Simulation summary

the gas-phase abstraction SiHCl3 + CF3 → SiCl3 + CHF3 / transition-state theory with Eckart tunneling on CCSD(T)//ωB97X-D3(BJ) (remark: this method's rates of abstraction were about tenfold off measurements) / log10 rate constant (cm3 molecule-1 s-1, 400 °C, high-P limit): -15.9
gas-phase protolysis SiH(CH3)3 + CH3C(O)OH → Si(CH3)3(OC(CH3)(O)) + H2 / transition-state theory with Eckart tunneling on ωB97M-V//ωB97X-D3(BJ) (remark: this method missed its lab check on rates) / log10 rate constant (cm3 molecule-1 s-1, 100 °C, high-P limit): -30.0 / log10 rate constant (cm3 molecule-1 s-1, 200 °C, high-P limit): -26.8 / log10 rate constant (cm3 molecule-1 s-1, 300 °C, high-P limit): -24.7 / log10 rate constant (cm3 molecule-1 s-1, 400 °C, high-P limit): -23.1
gas-phase protonolysis Si(CH3)3(N(CH3)2) + PH3 → CH3Si(CH3)2PH2 + HN(CH3)2 / transition-state theory with Eckart tunneling on CCSD(T)//ωB97X-D3(BJ) (remark: the same calculation in ωB97M-V missed its lab check on rates) / log10 rate constant (cm3 molecule-1 s-1, 100 °C, high-P limit): -34.9 / log10 rate constant (cm3 molecule-1 s-1, 200 °C, high-P limit): -30.5 / log10 rate constant (cm3 molecule-1 s-1, 300 °C, high-P limit): -27.6 / log10 rate constant (cm3 molecule-1 s-1, 400 °C, high-P limit): -25.5
gas-phase ligand exchange Ti(CH3)Cl3 + Al(N(CH3)2)3 → Ti(N(CH3)2)Cl3 + Al(N(CH3)2)2(CH3) / transition-state theory with Eckart tunneling on r2SCAN-D4//ωB97X-D3(BJ) (remark: not checked against measurements; overstated, as the saddle lies below the reactants; the pair may be trapped as a complex) / log10 rate constant (cm3 molecule-1 s-1, 100 °C, high-P limit): -16.6 / log10 rate constant (cm3 molecule-1 s-1, 200 °C, high-P limit): -16.7 / log10 rate constant (cm3 molecule-1 s-1, 300 °C, high-P limit): -16.7 / log10 rate constant (cm3 molecule-1 s-1, 400 °C, high-P limit): -16.7
gas-phase reaction WH(CH3)5 + H2 → WH2(CH3)4 + CH4 / transition-state theory with Eckart tunneling on ωB97M-V//ωB97X-D3(BJ) (remark: this method missed its lab check on rates) / log10 rate constant (cm3 molecule-1 s-1, 100 °C, high-P limit): -17.2 / log10 rate constant (cm3 molecule-1 s-1, 200 °C, high-P limit): -16.2 / log10 rate constant (cm3 molecule-1 s-1, 300 °C, high-P limit): -15.6 / log10 rate constant (cm3 molecule-1 s-1, 400 °C, high-P limit): -15.1
ligand-exchange pathway from RuH(O)F3 + BH3 to RuH2(O)F2 + BH2F in the gas phase / transition-state theory with Eckart tunneling on CCSD(T)//ωB97X-D3(BJ) (remark: not checked against measurements; a species has a lower, rearranged form; overstated, as the saddle lies below the reactants; its basis overbinds saddles with such heavy atoms, so the barrier is probably too low) / log10 rate constant (cm3 molecule-1 s-1, 100 °C, high-P limit): -11.4 / log10 rate constant (cm3 molecule-1 s-1, 200 °C, high-P limit): -11.6 / log10 rate constant (cm3 molecule-1 s-1, 300 °C, high-P limit): -11.8 / log10 rate constant (cm3 molecule-1 s-1, 400 °C, high-P limit): -11.9
addition MoOCl4(g) + H2S(g) → Mo(OH)(SH)Cl4(g) / transition-state theory with Eckart tunneling on PW6B95-D3(BJ)//ωB97X-D3(BJ) (remark: not checked against measurements; may be far slower at low pressure) / log10 rate constant (cm3 molecule-1 s-1, 100 °C, high-P limit): -30.4 / log10 rate constant (cm3 molecule-1 s-1, 200 °C, high-P limit): -26.9 / log10 rate constant (cm3 molecule-1 s-1, 300 °C, high-P limit): -24.5 / log10 rate constant (cm3 molecule-1 s-1, 400 °C, high-P limit): -22.8
gas-phase abstraction reaction of H atoms with RhH(PF3)4 to give Rh(PF3)4 and H2 / transition-state theory with Eckart tunneling on ωB97M-V//ωB97X-D3(BJ) (remark: not checked against measurements) / log10 rate constant (cm3 molecule-1 s-1, 100 °C, high-P limit): -11.2 / log10 rate constant (cm3 molecule-1 s-1, 200 °C, high-P limit): -11.0 / log10 rate constant (cm3 molecule-1 s-1, 300 °C, high-P limit): -10.9 / log10 rate constant (cm3 molecule-1 s-1, 400 °C, high-P limit): -10.7
vapour-phase ligand metathesis SiH2(CH3)(N(CH3)2) + SiH4 → SiH3N(CH3)2 + SiH3CH3 / transition-state theory with Eckart tunneling on CCSD(T)//ωB97X-D3(BJ) (remark: not checked against measurements) / log10 rate constant (cm3 molecule-1 s-1, 100 °C, high-P limit): -52.2 / log10 rate constant (cm3 molecule-1 s-1, 200 °C, high-P limit): -44.1 / log10 rate constant (cm3 molecule-1 s-1, 300 °C, high-P limit): -38.9 / log10 rate constant (cm3 molecule-1 s-1, 400 °C, high-P limit): -35.2
the gas-phase ligand exchange WOCl4 + Ga(CH3)3 → WO(CH3)Cl3 + Ga(CH3)2Cl / transition-state theory with Eckart tunneling on PW6B95-D3(BJ)//ωB97X-D3(BJ) (remark: not checked against measurements; one step's saddle wasn't found in DFT; overstated, as the saddle lies below the reactants) / log10 rate constant (cm3 molecule-1 s-1, 100 °C, high-P limit): -15.6 / log10 rate constant (cm3 molecule-1 s-1, 200 °C, high-P limit): -15.5 / log10 rate constant (cm3 molecule-1 s-1, 300 °C, high-P limit): -15.4 / log10 rate constant (cm3 molecule-1 s-1, 400 °C, high-P limit): -15.3
the gas-phase protolysis YCp3 + CH3OH → Y(CH3O)Cp2 + CpH / transition-state theory with Eckart tunneling on ωB97M-V//ωB97X-D3(BJ) (remark: this method missed its lab check on rates) / log10 rate constant (cm3 molecule-1 s-1, 100 °C, high-P limit): -14.9 / log10 rate constant (cm3 molecule-1 s-1, 200 °C, high-P limit): -14.7 / log10 rate constant (cm3 molecule-1 s-1, 300 °C, high-P limit): -14.5 / log10 rate constant (cm3 molecule-1 s-1, 400 °C, high-P limit): -14.4
silyl-transfer reaction SiH2I2 + SiH2Cl2 → SiH2ISiHCl2 + HI in the gas phase / transition-state theory with Eckart tunneling on CCSD(T)//ωB97X-D3(BJ) (remark: not checked against measurements; its basis overbinds saddles with such heavy atoms, so the barrier is probably too low) / log10 rate constant (cm3 molecule-1 s-1, 100 °C, high-P limit): -45.4 / log10 rate constant (cm3 molecule-1 s-1, 200 °C, high-P limit): -38.9 / log10 rate constant (cm3 molecule-1 s-1, 300 °C, high-P limit): -34.6 / log10 rate constant (cm3 molecule-1 s-1, 400 °C, high-P limit): -31.5